Calculated properties

With B2GP-PLYP-D3(BJ)//ωB97X-D3(BJ), we obtain for electron-impact cracking of SnBrI gas to SnBr⁺ + I + 2e⁻ (remark: not checked against measurements) a thermochemical threshold energy at 0 K of 9.79 eV.
Calculations on dissociative ionization of gaseous MoH3 by electron impact to give rearranged MoH2⁺, neutral H and 2 outgoing electrons with B2GP-PLYP-D3(BJ)//ωB97X-D3(BJ) (remark: not checked against measurements) yield a thermochemical threshold energy at 0 K of 9.33 eV.